crystal & case & functional & remark & core-level Ga 2p binding-energy shift (relative to its element's mean in the defect-free film) [eV] \\
\hline
InGaZnO4 in a low-density amorphous state at 5.53 g/cm³ & Ga atom (neighbours O at 1.82, 1.84, 1.85 and 1.86 Å; nearest metal Zn at 2.72 Å), quenched, defect-free, sample ID 2 & r2SCAN ΔSCF & not checked against measurements; a learned potential made the glass & 0.03 \\